compound & space group & case & method & computed band gap [eV] & lab value \\
\hline
InCdGaF6 & P312 & - & PBE0+SOC & 4.41 & - \\
CsKAgSb & #11 & (001) plane strained biaxially by -1.2% & HSE & 1.60 & - \\
Ti4Pt4Sn3Si & #215 & - & HSE & 1.35 & - \\
AuPS2 & #8 & uniaxial [001] strain of +0.8% & HSE06+D3 & 1.02 & - \\
Rh5Pd & #123 & - & HSE12s+SOC & 0.00 & - \\
CaMgGe & #216 & - & HSE & 1.09 & - \\
NbVB8 & #12 & P = 12 GPa & LDA+SOC & 0.00 & - \\
magnesium phosphide (Mg3P2) & #164 & - & WC & 1.14 & Mg3P2 (Ia-3): band gap = 1.6 eV (approximate value) \\
MgBe3Se4 & #186 & - & r²SCAN & 3.76 & - \\
MgCd3SeTe3 & #160 & - & HSEsol & 1.52 & - \\
Rb2CaCl2I2 & #139 & (001) plane strained biaxially by -1% & HSE & 5.23 & - \\
CdBeSe2 & #8 & in the unit cell of MgBeSe2 & HSE12s & 2.76 & - \\